Calculated properties

Crystal & Space group & System & Method & Mean nearest-neighbor separation [Å] & Shortest In–neighbor distance in the first coordination shell [Å] & Maximum first-shell In–neighbour separation r_max [Å] \\
\hline
AlIn2N5Sc2 & R3m & +2.4% biaxial strain in (0001), no Poisson relaxation & DFT (PBEsol) & 2.248 & 2.314 & 2.358 \\